DFT results

| crystal | space group | system | method | DOS within ~0.4 eV of EF [states/eV per atom] |
|---|---|---|---|---|
| monoclinic Ta₂VC₃ | C2/m | Pb substituting for Ta (Pb_Ta), 1 out of 10 | r2SCAN | 0.368 |